- c-Zr3N4 (I-43d), interstitial N: the study of a defect (r2SCAN, against HSE06's band edges) ΔEf of the defect at midgap under optimal growth conditions for its formation 3.53 eV, interstitial E_f at EF = Eg/2 (elemental chemical potential) 3.53 eV
- monoclinic HgAg₂GeSe₃S (Cm), Ni_Ag: the study of a defect (r2SCAN+rVV10, against HSE06's band edges) ΔEf of the defect at midgap under optimal growth conditions for its formation 0.52 eV
- alacranite (As8S9) (P2/c), Sb on S's site: the study of a defect (r2SCAN+rVV10, against HSE06's band edges) ΔEf of the defect at midgap under optimal growth conditions for its formation 1.58 eV
- AsS (Pbcn), interstitial Li: the study of a defect (r2SCAN+rVV10, against HSE06's band edges) ΔEf of the defect at midgap under optimal growth conditions for its formation 1.06 eV, interstitial E_f at EF = Eg/2 (elemental chemical potential) -1.20 eV
- chalcopyrite MgSiAs2 (I-42d), Mg vacancy: the study of a defect (r2SCAN, against HSE06's band edges, with one trapped carrier's self-interaction removed) ΔEf of the defect at midgap under optimal growth conditions for its formation 1.66 eV
- cristobalite-type BAsO₄, Be_B: the study of a defect (r2SCAN, against HSE06's band edges, with one trapped carrier's self-interaction removed) ΔEf of the defect at midgap under optimal growth conditions for its formation 0.59 eV
- orthorhombic Al₃ScN₄ (Amm2), Ca_Sc: the study of a defect (r2SCAN, against HSE06's band edges, with one trapped carrier's self-interaction removed) ΔEf of the defect at midgap under optimal growth conditions for its formation 1.75 eV
- orthorhombic perovskite ZrPbO₃ (Pbam), Mgᵢ: the study of a defect (r2SCAN, against HSE06's band edges) ΔEf of the defect at midgap under optimal growth conditions for its formation 1.84 eV, interstitial E_f at EF = Eg/2 (elemental chemical potential) -1.61 eV
- Sn3GeTe4 (R3m), interstitial Co: the study of a defect (r2SCAN+rVV10, against HSE06's band edges) ΔEf of the defect at midgap under optimal growth conditions for its formation 1.99 eV, interstitial E_f at EF = Eg/2 (elemental chemical potential) 1.53 eV
- In₂Te₅(I), Oᵢ: the study of a defect (r2SCAN+rVV10, against HSE06's band edges) ΔEf of the defect at midgap under optimal growth conditions for its formation 1.14 eV, interstitial E_f at EF = Eg/2 (elemental chemical potential) -1.33 eV
- Hg2CdTe2Se (Cmc21), interstitial H: the study of a defect (r2SCAN+rVV10, against HSE06's band edges) ΔEf of the defect at midgap under optimal growth conditions for its formation 1.13 eV
- monoclinic GaAgTeS (Cc), P_S: the study of a defect (r2SCAN+rVV10, against HSE06's band edges) ΔEf of the defect at midgap under optimal growth conditions for its formation 0.54 eV
- wurtzite AlN (P63mc), interstitial H: the study of a defect (r2SCAN, against HSE06's band edges) ΔEf of the defect at midgap under optimal growth conditions for its formation 2.62 eV
- tetragonal BiLuO₄ (P4/nbm), Znᵢ: the study of a defect (r2SCAN, against HSE06's band edges) ΔEf of the defect at midgap under optimal growth conditions for its formation 0.67 eV, interstitial E_f at EF = Eg/2 (elemental chemical potential) -2.42 eV
- orthorhombic Ta₂MgN₄ (Cmcm), Fᵢ: the study of a defect (r2SCAN, against HSE06's band edges) ΔEf of the defect at midgap under optimal growth conditions for its formation 3.29 eV, interstitial E_f at EF = Eg/2 (elemental chemical potential) -1.54 eV
- AgMg2InSe4 (Cm), interstitial F: the study of a defect (r2SCAN+rVV10, against HSE06's band edges) ΔEf of the defect at midgap under optimal growth conditions for its formation 0.58 eV, interstitial E_f at EF = Eg/2 (elemental chemical potential) -3.79 eV
- Ba7SrTi8O24 (I4mm), Pd on Ti's site: the study of a defect (r2SCAN, against HSE06's band edges) ΔEf of the defect at midgap under optimal growth conditions for its formation 0.47 eV
- cubic Cd₃MgO₄ (P-43m), Znᵢ: the study of a defect (r2SCAN, against HSE06's band edges) ΔEf of the defect at midgap under optimal growth conditions for its formation -0.85 eV, interstitial E_f at EF = Eg/2 (elemental chemical potential) -1.61 eV
- tetragonal Cd₃Mg₂Se₅ (I-4m2), Ge_Se: the study of a defect (r2SCAN+rVV10, against HSE06's band edges, with one trapped carrier's self-interaction removed) ΔEf of the defect at midgap under optimal growth conditions for its formation 2.29 eV
- MgHgSi2As4 (I-4), interstitial H: the study of a defect (r2SCAN, against HSE06's band edges) ΔEf of the defect at midgap under optimal growth conditions for its formation 1.39 eV
- Ca3Ta2O8 (I41/a), interstitial Be: the study of a defect (r2SCAN, against HSE06's band edges) ΔEf of the defect at midgap under optimal growth conditions for its formation -0.96 eV, interstitial E_f at EF = Eg/2 (elemental chemical potential) -2.30 eV
- orthorhombic AlInN₂ (Pmc2₁), Mg_Al: the study of a defect (r2SCAN, against HSE06's band edges, with one trapped carrier's self-interaction removed) ΔEf of the defect at midgap under optimal growth conditions for its formation 0.97 eV
- tetragonal ZnCdGe₂P₄ (I-4), Gaᵢ: the study of a defect (r2SCAN, against HSE06's band edges) ΔEf of the defect at midgap under optimal growth conditions for its formation 3.53 eV, interstitial E_f at EF = Eg/2 (elemental chemical potential) 2.80 eV
- tetragonal Ge₃Si (P-4m2), Cr_Si: the study of a defect (r2SCAN, against HSE06's band edges) ΔEf of the defect at midgap under optimal growth conditions for its formation 2.53 eV, defect formation energy E_f (most stable site, EF at mid-gap, growth conditions favoring the defect) 2.53 eV
- orthorhombic TeSeO₄ (Ima2), Sb_Se: the study of a defect (r2SCAN, against HSE06's band edges) ΔEf of the defect at midgap under optimal growth conditions for its formation 0.54 eV
- lakargiite (ZrCaO₃), Beᵢ: the study of a defect (r2SCAN, against HSE06's band edges, with one trapped carrier's self-interaction removed) ΔEf of the defect at midgap under optimal growth conditions for its formation -1.39 eV, interstitial E_f at EF = Eg/2 (elemental chemical potential) -1.67 eV
- trigonal MgBaO₂ (P3₁21), Feᵢ: the study of a defect (r2SCAN, against HSE06's band edges) ΔEf of the defect at midgap under optimal growth conditions for its formation 2.00 eV, interstitial E_f at EF = Eg/2 (elemental chemical potential) 2.00 eV
- monoclinic In₂Ag₂Te₃Se (C2), Brᵢ: the study of a defect (r2SCAN+rVV10, against HSE06's band edges) ΔEf of the defect at midgap under optimal growth conditions for its formation 1.79 eV, interstitial E_f at EF = Eg/2 (elemental chemical potential) 0.71 eV
- trigonal HfZnN₂ (P3m1), Seᵢ: the study of a defect (r2SCAN, against HSE06's band edges) ΔEf of the defect at midgap under optimal growth conditions for its formation 6.18 eV, interstitial E_f at EF = Eg/2 (elemental chemical potential) 4.48 eV
- triclinic AlInCu₂SeS₃ (P1), Ni_Al: the study of a defect (r2SCAN, against HSE06's band edges) ΔEf of the defect at midgap under optimal growth conditions for its formation 0.05 eV, defect formation energy E_f (most stable site, EF at mid-gap, growth conditions favoring the defect) 0.05 eV
- monoclinic Zn₂MgTe₃ (Cc), Liᵢ: the study of a defect (r2SCAN+rVV10, against HSE06's band edges) ΔEf of the defect at midgap under optimal growth conditions for its formation 0.69 eV, interstitial E_f at EF = Eg/2 (elemental chemical potential) -0.55 eV
- trigonal CdMg₄Te₅ (P3m1), Ge_Te: the study of a defect (r2SCAN+rVV10, against HSE06's band edges) ΔEf of the defect at midgap under optimal growth conditions for its formation 2.20 eV